According to r²SCAN+U, Y5W4Mo2O26 [P-1] has a mass per unit volume of 5.57 g/cm^3 and a decomposition energy (negative if stable) of 66 meV/atom.